Simulation summary

GGA-PBE predicts that a neutral O vacancy (3-fold site) in CuFeHf₂O₆ (R3) (supercell size: 40 atoms) has a net spin moment of the cell of 18 μB and a largest spin moment on one atom of 3.656 μB.

GGA-PBEsol gives Nb at the W position in O₃W (Pmmn) (-1% (100) epitaxial strain, dopant fraction 1/8) (remark: doubtful: the moment doesn't fit the electron count, so bands are partly filled on this k-mesh) a net spin moment of the cell of 0.778 μB and a largest spin moment on one atom of 0.052 μB.

r²SCAN gives P substituting for S (site 2 of 6) in CdZn3S3Se (Cm) (8.33% P) (remark: doubtful) a net spin moment of the cell of 0.125 μB and a largest spin moment on one atom of 0.035 μB.

GGA-PBE predicts that a neutral Li interstitial in SnGe3Si8 (P3m1) (36-atom cell) (remark: doubtful) has a net spin moment of the cell of 0.427 μB and a largest spin moment on one atom of 0.006 μB.

GGA-PBEsol predicts that the neutral N self-interstitial in GeN₈Si₅ (R3̄m) (supercell size: 28 atoms) has a net spin moment of the cell of 1 μB and a largest spin moment on one atom of 0.285 μB.

LDA gives Hg substituting for In in In3ScAl2N6 (P31m) (1 in 9) (remark: doubtful: the moment doesn't fit the electron count, so bands are partly filled on this k-mesh) a net spin moment of the cell of 0.897 μB and a largest spin moment on one atom of 0.230 μB.

TASK predicts that P at the Se position (next to 1 Cd and 3 Mg) in CdMgSe₂ (P3m1) (doped with 25% phosphorus) (remark: doubtful: the moment doesn't fit the electron count, so bands are partly filled on this k-mesh) has a net spin moment of the cell of 0.682 μB and a largest spin moment on one atom of 0.273 μB.

GGA-PBEsol predicts that a neutral Al vacancy (4-fold site) in Al4SnO8 (C2/m) (26-atom cell) has a net spin moment of the cell of 3 μB and a largest spin moment on one atom of 0.515 μB.